baddeleyite (ZrO₂), Nb_Zr–Si_Zr complex, spin-1 center in the -1 charge state, symmetry close to C1 / r2SCAN on HSE06 geometries / spin population summed over all Nb atoms 1.43 electrons / spin population summed over all O atoms 0.40 electrons / spin population summed over all Si atoms 0.01 electrons / spin population summed over all Zr atoms 0.16 electrons